Calculated properties

gaseous SbEtCl2, name: dichloro(ethyl)antimony / binary-encounter-Bethe (BEB) theory on Hartree-Fock orbitals with an ωB97M-V threshold (remark: not checked against measurements) / total ionisation cross section σ_ion for 70 eV electrons: 15.7 Å² / total ionisation cross section σ_ion for 100 eV electrons: 15.0 Å² / total ionisation cross section σ_ion for 200 eV electrons: 11.5 Å² / total ionisation cross section σ_ion for 500 eV electrons: 6.56 Å² / total ionisation cross section σ_ion for 1000 eV electrons: 3.93 Å²